Computed values

We ran r2SCAN on BaF6 in Fddd, orthorhombic and found that its density is 3.47 g/cm³, its energy above competing phases is 91 meV/atom and its cohesive energy is 2.77 eV/atom.

When PbLuInS4 in Pnma, orthorhombic is calculated with r2SCAN, the density is 6.45 g/cm³, the energy above competing phases is 3 meV/atom and the cohesive energy is 4.35 eV/atom.

We ran r²SCAN+D4 on Al2CF2 in R3m, rhombohedral and found that its density is 2.92 g/cm³.

When Li8Ba in P-3m1, trigonal is calculated with r2SCAN, the density is 1.30 g/cm³, the energy above competing phases is 30 meV/atom, the cohesive energy is 1.60 eV/atom and the states at Fermi level is 0.58 per eV per atom.

Measurements on ZrSiTe (P4/nmm) find a density of 6.309 g/cm³ (tetragonal, X-ray density from lattice parameters). We ran PBEsol on ZrSiTe in P4/nmm, tetragonal and found that its density is 6.58 g/cm³ and its states at Fermi level is 0.10 per eV per atom.

When SrPbS2 in P4/mmm, tetragonal is calculated with vdW-DF-cx, the density is 5.65 g/cm³ and the energy above competing phases is -13 meV/atom.

When K2Ca2NF3 in R-3m, rhombohedral is calculated with r2SCAN, the density is 2.84 g/cm³, the energy above competing phases is 13 meV/atom and the cohesive energy is 4.25 eV/atom.

Experiment gives Mo2N (fcc, Fm-3m) a density of 9.46 g/cm³. When Mo2N in P63/mmc, hexagonal is calculated with PBEsol, the density is 9.56 g/cm³ and the states at Fermi level is 0.84 per eV per atom.

We ran r2SCAN on SbO2(OH) in Cc, monoclinic and found that its density is 5.55 g/cm³, its energy above competing phases is -9 meV/atom and its cohesive energy is 3.99 eV/atom.

When Lu2IrPt in Fm-3m, cubic is calculated with r2SCAN, the density is 15.99 g/cm³, the energy above competing phases is 36 meV/atom, the cohesive energy is 6.53 eV/atom and the states at Fermi level is 0.46 per eV per atom.

When BaIr4As12 in Im-3 is calculated with r2SCAN, the density is 9.28 g/cm³, the energy above competing phases is 71 meV/atom, the cohesive energy is 4.36 eV/atom and the states at Fermi level is 0.55 per eV per atom.

When HgAsO3 in P-31m is calculated with vdW-DF3-opt2, the density is 6.70 g/cm³.

We ran r²SCAN+rVV10 on CuTeI in P21/c, monoclinic and found that its density is 5.87 g/cm³, its energy above competing phases is 16 meV/atom and its cohesive energy is 2.84 eV/atom.

We ran r²SCAN+rVV10 on NaBP2O7 in P21/c, monoclinic and found that its density is 2.63 g/cm³, its energy above competing phases is 29 meV/atom and its cohesive energy is 5.59 eV/atom.

Experimentally, ThGe (Fm-3m) has a density of 9.17 g/cm³ (NaCl type, X-ray). When NaCl-type ThGe is calculated with r2SCAN, the density is 8.95 g/cm³, the energy above competing phases is -157 meV/atom, the cohesive energy is 5.82 eV/atom and the states at Fermi level is 0.24 per eV per atom.

We ran r²SCAN+rVV10 on NH4GeBr3 in R3, rhombohedral and found that its density is 3.12 g/cm³, its energy above competing phases is 7 meV/atom and its cohesive energy is 3.10 eV/atom.

When SrAg4Cd2 in I4/mmm is calculated with r2SCAN, the density is 8.27 g/cm³, the energy above competing phases is -6 meV/atom, the cohesive energy is 2.41 eV/atom and the states at Fermi level is 0.35 per eV per atom.

We ran r2SCAN on Rb4Au7Tl2 in R-3m, rhombohedral and found that its density is 8.60 g/cm³, its energy above competing phases is 35 meV/atom, its cohesive energy is 2.67 eV/atom and its states at Fermi level is 0.15 per eV per atom.

When MgF2 (P42/mnm) is measured, the cohesive energy is 5.08 eV per atom. When MgF2 (tetragonal, P42/mnm) is measured, the density is 3.13 g/cm³. When MgF2 in I41/amd, tetragonal is calculated with r²SCAN+rVV10, the density is 2.92 g/cm³, the energy above competing phases is 49 meV/atom and the cohesive energy is 5.02 eV/atom.

We ran r2SCAN on Sc4OsCl4 in C2/c and found that its density is 4.31 g/cm³, its energy above competing phases is -82 meV/atom and its cohesive energy is 4.97 eV/atom.

When Ge2SeBr2 in R-3m is calculated with r²SCAN+rVV10, the density is 4.88 g/cm³, the energy above competing phases is 55 meV/atom and the cohesive energy is 3.14 eV/atom.

When Cs2I3Br in C2/m, monoclinic is calculated with r²SCAN+rVV10, the density is 4.55 g/cm³, the energy above competing phases is 63 meV/atom and the cohesive energy is 2.49 eV/atom.

We ran r2SCAN on KAl(CN2)2 in I-42d, tetragonal and found that its density is 1.94 g/cm³, its energy above competing phases is -6 meV/atom and its cohesive energy is 5.46 eV/atom.

We ran r²SCAN+rVV10 on RbAgTe in P4/nmm, tetragonal and found that its density is 5.54 g/cm³, its energy above competing phases is 30 meV/atom and its cohesive energy is 2.88 eV/atom.

We ran r2SCAN on CsSn(CO3)F in Cm and found that its density is 4.17 g/cm³, its energy above competing phases is 73 meV/atom and its cohesive energy is 4.87 eV/atom.

We ran r2SCAN on RbHfF5 in P212121 and found that its density is 4.99 g/cm³, its energy above competing phases is 43 meV/atom and its cohesive energy is 5.46 eV/atom.

When ThRuSi3 in I4mm, tetragonal is calculated with r2SCAN, the density is 7.83 g/cm³, the energy above competing phases is -30 meV/atom, the cohesive energy is 6.00 eV/atom and the states at Fermi level is 0.32 per eV per atom.

We ran r²SCAN+rVV10 on AuPH2 in P3121, trigonal and found that its density is 6.33 g/cm³ and its cohesive energy is 3.07 eV/atom.

We ran r²SCAN+rVV10 on TlSbSe2 in P63mc, hexagonal and found that its density is 7.07 g/cm³, its energy above competing phases is 15 meV/atom and its cohesive energy is 3.01 eV/atom.

When Ho2Zr2O7 in Fd-3m, cubic is calculated with r2SCAN, the density is 7.28 g/cm³ and the energy above competing phases is 68 meV/atom.

We ran r²SCAN+rVV10 on BiThTe in Immm, orthorhombic and found that its density is 9.35 g/cm³, its energy above competing phases is 26 meV/atom, its cohesive energy is 4.87 eV/atom and its states at Fermi level is 0.15 per eV per atom.

In experiments on GeAsSe (Pnna), the density is 5.03 g/cm³ (X-ray density, X-ray diffraction). We ran r2SCAN on GeAsSe in Pnna, orthorhombic and found that its density is 4.64 g/cm³, its energy above competing phases is -22 meV/atom and its cohesive energy is 3.31 eV/atom.